{"compound": "Rb2PtC2", "space_group": "P-3m1, No. 164", "method": "DFT (PBEsol)", "CBM effective mass [m_e]": 0.29}
{"compound": "Bi5SbSeTe8", "system": "nanosheet, both in-plane lattice constants changed by -2%", "method": "MS2", "CBM effective mass [m_e]": 0.12}
{"compound": "ordered Cd0.4Zn0.6Se0.8Te0.2", "space_group": "Imm2, No. 44", "method": "revPBE", "CBM effective mass [m_e]": 0.07}
{"compound": "defect chalcopyrite HgGa2S4", "system": "+1% uniaxial strain parallel to [001]", "method": "PBE+D3(BJ)", "CBM effective mass [m_e]": 0.20}
{"compound": "ordered SnS1.5Se0.5", "space_group": "Pm, No. 6", "system": "biaxially strained by +3% in the (100) plane", "method": "PBE+D3", "CBM effective mass [m_e]": 0.34}
{"compound": "rutile ZnF2", "space_group": "P42/mnm", "method": "mBJ", "CBM effective mass [m_e]": 0.56}
{"compound": "InBPSb", "space_group": "R3m", "method": "DFT (PBE)", "remark": "doubtful", "CBM effective mass [m_e]": 0.34}
{"compound": "K2NiF4-type Sr2ZrO4", "system": "biaxially strained by +2.4% in the (001) plane", "method": "DFT (PBE)", "remark": "doubtful", "CBM effective mass [m_e]": 0.57}